First-principles data

Q: What does r2SCAN with HSE06's shift give for amorphous Y52Ta48 oxide (remark: a learned potential made the glass)?
A: The computed Tauc gap is 4.89 eV and the refractive index at 633 nm is 2.076.

Task: estimate the r2SCAN with HSE06's shift result for (La2O3)0.303(TiO2)0.485(Ta2O5)0.212 glass (remark: a learned potential made the glass).
Answer: computed Tauc gap 4.49 eV and refractive index at 633 nm 2.126

Task: estimate the r2SCAN with HSE06's shift result for Ge29Sb37Se34 glass (remark: a learned potential made the glass; this method failed a lab check: Tauc gap, between like materials).
Answer: computed Tauc gap 0.470 eV

Q: What does r2SCAN with HSE06's shift give for Ge40Te42Se18 glass (remark: a learned potential made the glass; this method failed a lab check: Tauc gap, between like materials)?
A: The computed Tauc gap is 0.510 eV.

Q: What does r2SCAN with HSE06's shift give for Zr0.57Hf0.43O1.021N0.653 glass (remark: a learned potential made the glass)?
A: The computed Tauc gap is 3.31 eV and the refractive index at 633 nm is 2.476.

Task: estimate the r2SCAN with HSE06's shift result for Si0.58Ca0.28Zr0.14O1.546N0.116 glass (remark: a learned potential made the glass).
Answer: computed Tauc gap 5.09 eV and refractive index at 633 nm 1.695

Q: What does r2SCAN with HSE06's shift give for (B2O3)0.69(Y2O3)0.31 glass (remark: a learned potential made the glass)?
A: The computed Tauc gap is 6.65 eV and the refractive index at 633 nm is 1.707.

Task: estimate the r2SCAN with HSE06's shift result for As31Te10Se59 glass (remark: a learned potential made the glass; this method failed a lab check: Tauc gap, between like materials).
Answer: computed Tauc gap 1.38 eV